Ag2ZrTeO6 in R-3, rhombohedral, (11-23) face | r²SCAN | ionization energy 5.20 eV